First-principles data

Within B3LYP, Sn3S4Se2 (P-3m1) (-1.5% biaxial strain parallel to (0001)) is found to have a calculated VBM–CBM gap of 1.8 eV.

Within rSCAN, CdAl4O7 (C2/c) (uniaxial ε_[100] = +2.4%, ε⊥ = 0) is found to have a calculated VBM–CBM gap of 3.6 eV.